rev-vdW-DF2//r2SCAN+rVV10 run on bare Ru(0001) surface, (cyclopentadienyl)tris(dimethylamido)hafnium adsorbed on a full inhibitor layer of benzaldehyde (bound by benzaldehyde → C7H5O* + ½ H2; 2.5 per nm²), 1.57 nm² supercell (remark: not checked against measurements) finished: adsorption energy of the intact molecule, negative when bound = -0.85 eV